- Ca3Mg3TlIn2Si3SbAs2 (No. 157): DFT (r2SCAN) magnetic moment 0.00 μB per atom
- CuMgBeAlS4 (No. 7): DFT (r2SCAN) magnetic moment 0.00 μB per atom